First-principles data

## Ni12AlSi3 in P4/mmm
r2SCAN+rVV10 results
remark: doubtful: it includes the strain energy of another functional's geometry
E_form: -0.4 eV/atom

## rhombohedral intermetallic Co2Al3 in No. 166, (10-11) slab, 4.7 Å thick film
HSE12 results
remark: doubtful: it includes the strain energy of another functional's geometry
E_surf: 1.3 J/m2

## LiMgCl2Br in P21/m
r2SCAN+D3(BJ) results
average volume per atom: 22 Å3/atom

## tetragonal intermetallic Sc2CuGa2 in No. 127, (100) slab, 6.4 Å thick film
DFT-HSE06 results
E_vac − E_F: 3.4 eV

## monoclinic indium gallium phosphide (InGa2P3) in No. 12, (100) slab, 11.9 Å thick film
DFT-r2SCAN results
E_surf: 0.8 J/m2

## VPd3 in Pm-3m, (111) surface, 8.9 Å film
BEEF-vdW results
E_vac − E_F: 5.0 eV

## monoclinic zirconium titanium palladium silicide (ZrTi2PdSi4) in No. 6, Ge(Si) (next to 2 Pd, 2 Si and 4 Ti), with 12.5% germanium
DFT-PBEsol results
D(E) averaged from about 0.4 eV below to about 0.4 eV above E_F: 0.482 states/eV per atom

## graţianite (MnBi2S4)
DFT-r2SCAN results
remark: not the ground state
a-axis lattice constant: 12.71 angstrom
length of lattice vector b: 3.920 angstrom
lattice parameter c: 14.91 angstrom

## ZrPd3 in I4/mmm, (100) surface, 7.9 Å film
PBEsol+DMFT results
largest screened d-shell local moment in the paramagnetic phase: 0.015 Bohr magnetons
largest unscreened (instantaneous) d-shell local moment: 0.743 Bohr magnetons
quasiparticle mass renormalization: 1.009

## monoclinic nickel gold silicide (Ni4Au2Si7) in No. 12, (001) slab, 14.9 Å thick film
DFT (LDA) results
E_vac − E_F: 4.9 eV

## monoclinic barium hafnium oxide (Ba2Hf3O8) in No. 12
TM results
remark: doubtful
hole eff. mass (directional harmonic avg.): 2.881 m₀

## tetragonal calcium gallium germanide (Ca5GaGe2) in No. 140, Si(Ge), 1-in-8 replacement
DFT-r2SCAN results
D(E) averaged from about 0.4 eV below to about 0.4 eV above E_F: 0.596 states/eV per atom

## triclinic CsGeTaS5 in No. 2, (100) slab, 13.2 Å thick film
DFT-PBEsol results
E_surf: 0.3 J/m2

## tetragonal Rb2TeBr4I2 in No. 87, neutral Te(I), 36-atom simulation cell
DFT-PBEsol results
net spin magnetisation per cell: 1 Bohr magnetons
maximum site-projected spin moment: 0.499 Bohr magnetons

## hexagonal nickel germanide (Ni2Ge) in No. 194, Cd(Ge), 1-in-12 replacement
DFT-r2SCAN results
substitutional energy: 1.2 eV

## Co3AlCu3 in Cm
DFT-PBEsol results
average volume per atom: 11 Å3/atom